Formula	Symmetry	Case	Theory	Remark	Result
cobalt disilicide	Fm$\bar{3}$m	free-standing 3.01 nm thick (110) film, 16 atomic layers	PBEsol on rescaled r²SCAN geometries	not checked against measurements	energy ΔE above the bulk crystalline phase (T = 0 K) 0.103 eV per atom; excess energy per unit nominal surface area at 0 K 1.98 J m⁻²
rhodium aluminide	Pm$\bar{3}$m	free-standing 0.21 nm thick (110) film, 1 atomic layer	PBEsol on rescaled r²SCAN geometries	not checked against measurements	energy ΔE above the bulk crystalline phase (T = 0 K) 1.774 eV per atom; excess energy per unit nominal surface area at 0 K 2.27 J m⁻²
titanium monosilicide	Pnma	free-standing 0.5 nm thick (001) film, 8 atomic layers, both faces Si/Ti-terminated and cut 1.13 Å above the next Si/Ti layer	r2SCAN	not checked against measurements	energy ΔE above the bulk crystalline phase (T = 0 K) 0.714 eV per atom; excess energy per unit nominal surface area at 0 K 1.94 J m⁻²
nickel disilicide	Fm$\bar{3}$m	free-standing 4.97 nm thick (111) film, 48 atomic layers, both faces Si-terminated and cut 0.78 Å above the next Ni layer	RPBE on rescaled r²SCAN geometries	not checked against measurements	energy ΔE above the bulk crystalline phase (T = 0 K) 0.030 eV per atom; excess energy per unit nominal surface area at 0 K 0.89 J m⁻²
iridium	Fm$\bar{3}$m	free-standing 1.78 nm thick (111) film, 8 atomic layers	RPBE on rescaled r²SCAN geometries	not checked against measurements	energy ΔE above the bulk crystalline phase (T = 0 K) 0.211 eV per atom; excess energy per unit nominal surface area at 0 K 2.07 J m⁻²
tantalum monoarsenide	I4$_{1}$md	free-standing 1.17 nm thick (001) film, 8 atomic layers, unlike faces with the top one Ta-terminated	r2SCAN	not checked against measurements; magnetic here, unlike the bulk, perhaps spuriously	energy ΔE above the bulk crystalline phase (T = 0 K) 0.408 eV per atom; excess energy per unit nominal surface area at 0 K 2.20 J m⁻²
rhodium monosilicide	P2$_{1}$3	free-standing 0.59 nm diameter [100] nanowire, 10 atoms per repeat, as Rh5Si5	PBEsol on rescaled r²SCAN geometries	not checked against measurements; partly reconstructed from the ideal cut	energy ΔE above the bulk crystalline phase (T = 0 K) 1.027 eV per atom; excess energy per unit nominal surface area at 0 K 1.90 J m⁻²
niobium disilicide	P6$_{2}$22	free-standing 0.65 nm diameter [0001] nanowire, 15 atoms per repeat, as Nb5Si10	RPBE on rescaled r²SCAN geometries	not checked against measurements; partly reconstructed from the ideal cut	energy ΔE above the bulk crystalline phase (T = 0 K) 0.971 eV per atom; excess energy per unit nominal surface area at 0 K 1.70 J m⁻²
Ta	Im-3m	free-standing 0.98 nm diameter [111] nanowire, 12 atoms per repeat	PBEsol on rescaled r²SCAN geometries	not checked against measurements	energy ΔE above the bulk crystalline phase (T = 0 K) 1.274 eV per atom; excess energy per unit nominal surface area at 0 K 2.81 J m⁻²
copper	Fm$\bar{3}$m	free-standing 0.83 nm thick (111) film, 4 atomic layers	r2SCAN	not checked against measurements	energy ΔE above the bulk crystalline phase (T = 0 K) 0.266 eV per atom; excess energy per unit nominal surface area at 0 K 1.54 J m⁻²
niobium monophosphide	I4$_{1}$md	free-standing 1.17 nm thick (100) film, 7 atomic layers	r2SCAN	not checked against measurements; magnetic here, unlike the bulk, perhaps spuriously	energy ΔE above the bulk crystalline phase (T = 0 K) 0.474 eV per atom; excess energy per unit nominal surface area at 0 K 2.77 J m⁻²
elemental rhodium	Fm$\bar{3}$m	free-standing 0.43 nm diameter [100] nanowire, 4 atoms per repeat	RPBE on rescaled r²SCAN geometries	not checked against measurements	energy ΔE above the bulk crystalline phase (T = 0 K) 1.898 eV per atom; excess energy per unit nominal surface area at 0 K 2.31 J m⁻²
W	Im-3m	free-standing 1.12 nm thick (110) film, 5 atomic layers	RPBE on rescaled r²SCAN geometries	not checked against measurements	energy ΔE above the bulk crystalline phase (T = 0 K) 0.564 eV per atom; excess energy per unit nominal surface area at 0 K 3.12 J m⁻²
VSi2	P6222	free-standing 0.74 nm thick (10-10) film, 11 atomic layers, both faces Si-terminated and cut 0.64 Å above the next Si layer	PBEsol on rescaled r²SCAN geometries	not checked against measurements	energy ΔE above the bulk crystal at T = 0 K with diamond-phase Si as the reservoir for atoms in excess of stoichiometry 0.444 eV per atom; E$_{excess}$/A$_{nominal}$ at 0 K (surplus atoms vs. diamond Si) 2.11 J m⁻²
aluminium	Fm$\bar{3}$m	free-standing 2.66 nm diameter [110] nanowire, 99 atoms per repeat	r2SCAN	not checked against measurements	energy ΔE above the bulk crystalline phase (T = 0 K) 0.159 eV per atom; excess energy per unit nominal surface area at 0 K 1.07 J m⁻²
CoSi	P213	free-standing 0.43 nm diameter [100] nanowire, 6 atoms per repeat, as Co3Si3	RPBE on rescaled r²SCAN geometries	not checked against measurements; partly reconstructed from the ideal cut	energy ΔE above the bulk crystalline phase (T = 0 K) 1.276 eV per atom; excess energy per unit nominal surface area at 0 K 2.01 J m⁻²
platinum	Fm$\bar{3}$m	free-standing 0.58 nm diameter [111] nanowire, 12 atoms per repeat	r²SCAN on rescaled PBEsol geometries	not checked against measurements	energy ΔE above the bulk crystalline phase (T = 0 K) 1.496 eV per atom; excess energy per unit nominal surface area at 0 K 2.29 J m⁻²
cobalt monoaluminide	Pm$\bar{3}$m	free-standing 2.96 nm thick (100) film, 21 atomic layers, both faces Al-terminated	PBEsol	not checked against measurements	excess energy with respect to bulk at 0 K with metallic aluminum as the reference for surplus atoms 0.071 eV per atom; surface energy per nominal area at 0 K (excess atoms referenced to Al metal) 1.51 J m⁻²
RuAl	Pm-3m	free-standing 0.98 nm diameter [110] nanowire, 24 atoms per repeat, as Al12Ru12	r2SCAN	not checked against measurements; magnetic here, unlike the bulk, perhaps spuriously	energy ΔE above the bulk crystalline phase (T = 0 K) 0.922 eV per atom; excess energy per unit nominal surface area at 0 K 2.73 J m⁻²
dimolybdenum nitride	I4$_{1}$/amd	free-standing 0.46 nm diameter [100] nanowire, 6 atoms per repeat, as Mo4N2	r2SCAN	not checked against measurements; magnetic here, unlike the bulk, perhaps spuriously	energy ΔE above the bulk crystalline phase (T = 0 K) 1.531 eV per atom; excess energy per unit nominal surface area at 0 K 2.38 J m⁻²
ZrN	Fm-3m	free-standing 1.83 nm thick (100) film, 8 atomic layers	PBEsol on rescaled r²SCAN geometries	not checked against measurements	energy ΔE above the bulk crystalline phase (T = 0 K) 0.128 eV per atom; excess energy per unit nominal surface area at 0 K 1.58 J m⁻²
cobalt metal	P6$_{3}$/mmc	free-standing 0.58 nm diameter [0001] nanowire, 10 atoms per repeat	PBEsol	not checked against measurements	energy ΔE above the bulk crystalline phase (T = 0 K) 1.399 eV per atom; excess energy per unit nominal surface area at 0 K 3.13 J m⁻²
elemental ruthenium	P6$_{3}$/mmc	free-standing 0.21 nm thick (0001) film, 1 atomic layer	r2SCAN	not checked against measurements; magnetic here, unlike the bulk, perhaps spuriously	energy ΔE above the bulk crystalline phase (T = 0 K) 2.378 eV per atom; excess energy per unit nominal surface area at 0 K 3.00 J m⁻²
Mo$_{3}$Al	Pm$\bar{3}$n	free-standing 0.46 nm thick (111) film, 7 atomic layers, both faces Al-terminated	RPBE on rescaled r²SCAN geometries	not checked against measurements	excess energy with respect to bulk at 0 K with metallic aluminum as the reference for surplus atoms 1.034 eV per atom; surface energy per nominal area at 0 K (excess atoms referenced to Al metal) 2.50 J m⁻²
molybdenum monophosphide	P$\bar{6}$m2	free-standing 1.56 nm diameter [0001] nanowire, 42 atoms per repeat, as Mo21P21	PBEsol on rescaled r²SCAN geometries	not checked against measurements	energy ΔE above the bulk crystalline phase (T = 0 K) 0.582 eV per atom; excess energy per unit nominal surface area at 0 K 2.55 J m⁻²
gold	Fm$\bar{3}$m	free-standing 1.52 nm diameter [110] nanowire, 30 atoms per repeat	r2SCAN	not checked against measurements	energy ΔE above the bulk crystalline phase (T = 0 K) 0.291 eV per atom; excess energy per unit nominal surface area at 0 K 1.01 J m⁻²
nickel monoaluminide	Pm$\bar{3}$m	free-standing 1.73 nm thick (111) film, 21 atomic layers, both faces Al-terminated	r2SCAN	not checked against measurements	excess energy with respect to bulk at 0 K with metallic aluminum as the reference for surplus atoms 0.138 eV per atom; surface energy per nominal area at 0 K (excess atoms referenced to Al metal) 1.64 J m⁻²
niobium monoarsenide	I4$_{1}$md	free-standing 1.18 nm thick (001) film, 8 atomic layers, unlike faces with the top one Nb-terminated	RPBE on rescaled r²SCAN geometries	not checked against measurements	energy ΔE above the bulk crystalline phase (T = 0 K) 0.326 eV per atom; excess energy per unit nominal surface area at 0 K 1.71 J m⁻²
iridium monosilicide	Pnma	free-standing 1.11 nm thick (100) film, 12 atomic layers, both faces Si-terminated and cut 1.00 Å above the next Ir layer	r2SCAN	not checked against measurements	energy ΔE above the bulk crystalline phase (T = 0 K) 0.440 eV per atom; excess energy per unit nominal surface area at 0 K 2.76 J m⁻²
IrAl	Pm$\bar{3}$m	free-standing 0.45 nm thick (100) film, 3 atomic layers, both faces Al-terminated	RPBE on rescaled r²SCAN geometries	not checked against measurements	excess energy with respect to bulk at 0 K with metallic aluminum as the reference for surplus atoms 0.513 eV per atom; surface energy per nominal area at 0 K (excess atoms referenced to Al metal) 1.34 J m⁻²
nickel monosilicide	Pnma	free-standing 0.43 nm diameter [010] nanowire, 4 atoms per repeat, as Ni2Si2	RPBE on rescaled r²SCAN geometries	not checked against measurements	energy ΔE above the bulk crystalline phase (T = 0 K) 1.307 eV per atom; excess energy per unit nominal surface area at 0 K 1.82 J m⁻²
osmium	P6$_{3}$/mmc	free-standing 0.43 nm thick (0001) film, 2 atomic layers	RPBE on rescaled r²SCAN geometries	not checked against measurements	energy ΔE above the bulk crystalline phase (T = 0 K) 1.075 eV per atom; excess energy per unit nominal surface area at 0 K 2.60 J m⁻²